Calculated properties

| Compound | Space group | System | Functional | Remark | Result |
|---|---|---|---|---|---|
| an extra Mn atom in porous organosilicate glass (SiCOH) with two methyl groups to three Si | - | charge +1, mean over cells' lowest sites | r²SCAN | the glass is a bond-switching model | QB(Mn) 0.89 e; total magnetisation 6 μB |
| nickel disilicide | Fm3̄m | Mn substituting for Ni | r²SCAN | - | net Bader charge of manganese -0.43 e; Mn magnetic moment 0 μB; closest Mn-Si contact 2.30 Å |
| TaTiN₂ | I4₁/amd | diffusion of N-site Mn via N vacancies, an ordered alloy | r²SCAN | - | QTAIM charge of Mn in the ground-state configuration -0.75 e; μ(Mn) in the lowest-energy state 0 μB; ground-state relaxation volume 8.3 Å3; closest Mn-Ti contact in the lowest-energy structure 2.13 Å; closest Mn-N contact in the lowest-energy structure 2.27 Å; closest Mn-Ta contact in the lowest-energy structure 2.28 Å |
| hafnium diboride | P6/mmm | Mn substituting for B | r²SCAN | - | net Bader charge of manganese -0.35 e; Mn magnetic moment 2.70 μB; defect relaxation volume 12.5 Å3; closest Mn-B contact 1.97 Å |
| ditungsten nitride | I4₁/amd | Mn substituting for N | r²SCAN | - | net Bader charge of manganese -0.23 e; Mn magnetic moment 0 μB; defect relaxation volume 11.9 Å3; closest Mn-N contact 2.07 Å; closest Mn-W contact 2.15 Å |